In2GaSb3 [P3m1, trigonal]; DFT-PBEsol; formation energy -0.07 eV/atom
Hg5S4Se [I-4m2, tetragonal]; WC (remark: doubtful: it includes the strain energy of another functional's geometry); formation energy -0.27 eV/atom
Al2S3 [R-3c]; MACE-MPA-0 (machine-learned potential); formation energy -1.01 eV/atom [experiment: Al2S3 (P61): formation enthalpy = -172.9 kcal/mol (298 K, combustion microbomb calorimetry)]
Ge2SSe [Pmc21, orthorhombic], two-dimensional crystal, 1 layer; rev-vdW-DF2; formation energy -0.19 eV/atom
In2TeSe [R3m]; r²SCAN+rVV10 (remark: doubtful: it includes the strain energy of another functional's geometry); formation energy -0.52 eV/atom
Sn3CSi12 [P3m1, trigonal]; DFT-PBE; formation energy 0.20 eV/atom
WRuP2 [Pmn21, orthorhombic]; DFT-PBEsol; formation energy -0.47 eV/atom
Ni2SiGe [Pmc21, orthorhombic]; DFT-PBE; formation energy -0.37 eV/atom
YScN2 [P4/mmm, tetragonal]; SevenNet-l3i5 (machine-learned potential); formation energy -1.75 eV/atom
IrPd2Ni5Si8 [Pm, monoclinic]; DFT-PBEsol (remark: doubtful: it includes the strain energy of another functional's geometry); formation energy -0.59 eV/atom
CrMn2GaN [Pmm2, orthorhombic]; DFT (LDA); formation energy -0.46 eV/atom
GeSb2S2Te2 [R3m], sheet, 1 layer; TPSS (remark: doubtful: it includes the strain energy of another functional's geometry); formation energy -0.10 eV/atom
wurtzite SiGe [P63mc]; PET-MAD-S 1.6 (machine-learned potential); formation energy 0.03 eV/atom
ZnCdSeTe [Cm, monoclinic]; DFT-PBEsol; formation energy -0.46 eV/atom
LiNb2O5 [Pmmn, orthorhombic]; MACE-MPA-0 (machine-learned potential); formation energy -2.56 eV/atom
Bi2Sb4Te9 [C2/m], sheet, 1 layer; PET-OMat-S+D3(BJ) (machine-learned potential); formation energy -0.08 eV/atom
Ti2NbN3 [I4/mmm, tetragonal]; DFT-PBEsol; formation energy -1.70 eV/atom
NbW2S6 [Cm, monoclinic], two-dimensional crystal, 1 layer; PBE+D3(BJ); formation energy -0.91 eV/atom
InGa5Al2P6Sb2 [Pm]; AM05; formation energy -0.26 eV/atom
gamma-TaNO; rSCAN (remark: doubtful: it includes the strain energy of another functional's geometry); formation energy -2.18 eV/atom
VMnN [I41md, tetragonal]; PET-OMat-S (machine-learned potential); formation energy -0.57 eV/atom
Li6Hf2O7 [C2/c]; PW91 (remark: doubtful: it includes the strain energy of another functional's geometry); formation energy -2.65 eV/atom
Y2ScInF12 [I-42m, tetragonal]; DFT-PBEsol; formation energy -3.64 eV/atom
Sr2CrO4Cl [Pbcm, orthorhombic]; DFT-PBEsol; formation energy -2.61 eV/atom
DyMn2Si2 [I4/mmm]; DFT-r2SCAN (remark: doubtful: it includes the strain energy of another functional's geometry); formation energy -0.58 eV/atom
ThIrCd [P-62m]; TPSS (remark: doubtful: it includes the strain energy of another functional's geometry); formation energy -0.58 eV/atom
FeCo3PtNi3 [Pmm2]; DFT (LDA) (remark: doubtful: it includes the strain energy of another functional's geometry); formation energy -0.01 eV/atom
Bi2Sb2As3Br3 [Cm, monoclinic]; DFT (LDA) (remark: doubtful: it includes the strain energy of another functional's geometry); formation energy -0.28 eV/atom
WMo3Se2Te6 [Pm, monoclinic]; DFT-r2SCAN (remark: doubtful: it includes the strain energy of another functional's geometry); formation energy -0.30 eV/atom
RuCoGeSi [P21]; DFT-r2SCAN (remark: doubtful: it includes the strain energy of another functional's geometry); formation energy -0.34 eV/atom
CsGaS2-mC16 [C2/c, monoclinic]; PBE+D3 (remark: doubtful: it includes the strain energy of another functional's geometry); formation energy -1.19 eV/atom
MnCoSb4 [P2/m, monoclinic]; DFT-PBEsol; formation energy -0.11 eV/atom